Computed values

SnMo2O6 (Pbcn) by r²SCAN+U+rVV10 → net moment 0.0 μB per atom
La2MnN3 (Immm) by DFT (r2SCAN) → net moment 0.0 μB per atom
Au2Al3Si5 (P21/m) by DFT (r2SCAN) → net moment 0.0 μB per atom
AlCa3Sb4Sc (P-4m2) by DFT (r2SCAN) → net moment 0.0 μB per atom
O5ScYZr (P4mm) by DFT (r2SCAN) → net moment 0.0 μB per atom
Fe3N4Ti (I-42m) by DFT (PBEsol) → net moment 0.0 μB per atom
CFeMo (Fdd2) by DFT (r2SCAN) → net moment 0.8 μB per atom
NiInO3 (Cmcm) by r²SCAN+U → net moment 0.0 μB per atom
BeCu2HgO5 (P2) by r²SCAN+rVV10 → net moment 0.0 μB per atom
Mn3SiB (Pm-3m) by DFT (r2SCAN) → net moment 1.9 μB per atom
vanadium pentoxide (V2O5) (C2/m) by r²SCAN+U+rVV10 → net moment 0.0 μB per atom
IrTeTh2 (P6_3/mmc) by r²SCAN+rVV10 → net moment 0.0 μB per atom
Ag2ScSn (Pnma) by DFT (r2SCAN) → net moment 0.0 μB per atom
BiZn3 (P3) by r²SCAN+rVV10 → net moment 0.0 μB per atom
BMo3 (I-4m2) by DFT (r2SCAN) → net moment 0.0 μB per atom
Cl6PtW (P-1) by HSE06+D3 → net moment 0.0 μB per atom
MnO5ScTi (Cmc2_1) by r²SCAN+U → net moment 0.0 μB per atom
Cu2Ge2RhSi2Ti2 (P4/mmm) by DFT (r2SCAN) → net moment 0.0 μB per atom
Ca3Mn4NaTe8 (P-3m1) by DFT (r2SCAN) (remark: the magnetic order is undecided) → net moment 0.0 μB per atom
GeY3 (P2_1/m) by DFT (r2SCAN) (remark: the magnetic order is undecided) → net moment 0.0 μB per atom
BeHgTe2 (Pna2_1) by r²SCAN+rVV10 → net moment 0.0 μB per atom
ZrTi2Nb (F-43m) by DFT (r2SCAN) → net moment 0.3 μB per atom
Al2F4Se (Fmmm) by r²SCAN+rVV10 → net moment 0.0 μB per atom
Ni4Pd (I4/m) by r²SCAN+rVV10 → net moment 0.7 μB per atom